Zr-Cu-Sn compound ZrCuSn (P-6m2, #187), (11-20) face, 8.8 Å film | DFT (r2SCAN) | surface energy: 1.51 J/m2
LaRh4Ge2 (lanthanum rhodium germanide) (P42/mnm, #136) | DFT (r2SCAN) | volume: 16.8 Å³/atom
Ruddlesden–Popper Sr3Ti2O7 (I4/mmm) | DD-r2SCANH | computed widest gap near the Fermi level: 4.067 eV | computed gap between filled and empty levels: 4.067 eV; vs observed: band gap 3.2 eV (layered perovskite)
Mg-Ir-Sn compound MgIr2Sn2, (10-10)-oriented film, about 12 Å thick (on the ordered crystal's own axes) | mTASK | density of states within about 0.2 eV of the Fermi level: 0.392 states/eV per atom
Zr4Co7Ge6 (zirconium cobalt germanide) (Im-3m, #229), point defect Ca_Zr, 1 in 8 | vdW-DF2 (remark: doubtful: the average over energy may be far from the value at the Fermi level itself, and can even change the other way) | density of states within about 0.4 eV of the Fermi level: 0.535 states/eV per atom
Cd2OS (I-42d, #122) | DFT-PBEsol | bulk modulus: 81 GPa
Ta8RuAlC6 (tantalum ruthenium aluminum carbide) (P-6m2, #187) | DFT-PBEsol | energy of formation: -0.62 eV/atom
Ti2Au3 (P4/nmm), (100) surface, 11.8 Å film | MACE-MPA-0 (machine-learned potential) | surface energy: 1.53 J/m2
delafossite YCuO2 (R-3m), Bi substituting for Cu, 1 in 13 | hybrid DFT (HSE06) | computed widest gap near the Fermi level: 1.448 eV | computed gap between filled and empty levels: 1.375 eV | net spin moment of the cell: 2 μB; vs observed: undoped YCuO2 (phase not stated): optical gap 3.5 eV
GaAlBP3 (P3m1, #156), point defect B_P× (site 2 of 6), 48-atom cell, from the pure elements | hybrid DFT (HSE06) (remark: doubtful: it includes the strain energy of another functional's geometry) | defect formation energy: 3.15 eV
Rh-Pd-Al compound Rh4PdAl5 (P4/mmm, #123), point defect Pd_Rh× (site 2 of 2), 40-atom cell | r2SCAN+SOC | density of states within about 0.4 eV of the Fermi level: 0.316 states/eV per atom
La2Sc2In2O (lanthanum scandium indium oxide) (I4/mmm, #139), point defect V_In×, 35-atom cell, from the pure elements | DFT (LDA) (remark: doubtful: it includes the strain energy of another functional's geometry) | defect formation energy: 2.98 eV
W-Al compound WAl (Fd-3m, #227), (111) face, 10.8 Å film | DFT (r2SCAN) | density of states within about 0.2 eV of the Fermi level: 0.462 states/eV per atom
Rh6Al2B (rhodium aluminum boride) (Fm-3m, #225) | MACE-MPA-0 (machine-learned potential) (remark: without LO-TO splitting) | top optical phonon: 639 cm-1
Sr2VInAl2S8 (P-42m, #111) | DFT (r2SCAN) | shear modulus (Hill average): 19.51 GPa | Young's modulus (Hill average): 49.83 GPa | largest spin moment on one atom: 1.805 μB | energy of mixing from SrVAlS4 and SrInAlS4 in the P4/nbm structure: 3.971 meV/atom | Poisson's ratio (Hill average): 0.277 | longitudinal speed of sound in a polycrystal: 4.511 km/s
In5AlAsP3Sb2 (Pm) | DFT (r2SCAN) | volume: 28.2 Å³/atom